Computed values

At the r2SCAN meta-GGA level, a chemically disordered alloy of Hf2Ge0.25Ni0.75 in I4/mcm, #140 shows a mixing enthalpy of 30.4 meV atom⁻¹, a solid-solution interaction parameter W of 0.486 eV per shared site, a density ρ of 12.77 g cm⁻³ and an excess volume relative to Vegard's law of 0.5 %.